Simulation summary

Formula  Symmetry  System  Functional  Result
hexagonal InSc2P3  P-6m2, No. 187  at a pressure of 5 GPa  AM05  density of states within about 0.2 eV of the Fermi level 0.199 states/eV per atom
hexagonal CuRu2Co  P-6m2, No. 187  -  PBEsol  density of states within about 0.2 eV of the Fermi level 0.932 states/eV per atom; mean Fermi velocity 3.883 10⁵ m/s; spin polarisation near the Fermi level 15.44 %; largest spin moment on one atom 1.364 μB
cubic GaAuFe2  Fm-3m, No. 225  -  revTPSS  density of states within about 0.2 eV of the Fermi level 0.827 states/eV per atom; mean Fermi velocity 3.531 10⁵ m/s; spin polarisation near the Fermi level -57.97 %; largest spin moment on one atom 2.477 μB
tetragonal RuMo  P4/mmm, No. 123  -  r²SCAN  density of states within about 0.2 eV of the Fermi level 1.006 states/eV per atom; mean Fermi velocity 6.261 10⁵ m/s